{"formula": "wurtzite GaN", "sg": "P63mc", "case": "Mg on Ga's site next to Mg on Ga's site, charge -1, spin 1/2, about Cs symmetry, nucleus: Ga with 4 N at 1.93 to 1.96 Å, 4.96 Å from the atom with the most spin, mean of 2 alike", "xc": "HSE06 hybrid DFT", "nuclear quadrupole coupling constant (NQCC) of gallium-69 [MHz]": -5.73, "EFG asymmetry parameter η": 0.05, "Voronoi atomic spin population ρ [electrons]": 0.001, "N_p↑ − N_p↓ in the atom's PAW sphere [electrons]": 0.001, "d-projected spin magnetization within the atom's PAW sphere [electrons]": 0.001}